Computed values

formula & theory & d$_{min}$(adatom–Ir) at the lowest-energy adsorption site [angstrom] & z$_{ad}$ − z$_{top}$(clean) at the lowest-energy site [angstrom] & Bader charge q in the most favorable site [e] & abs(m$_s$) of the adatom from Hirshfeld partitioning, lowest-energy adsorption site [Bohr magnetons] \\
\hline
lone Pb ad-atom on Ir(100) & r2SCAN+rVV10 & 2.86 & 2.13 & 0.60 & 0.00 \\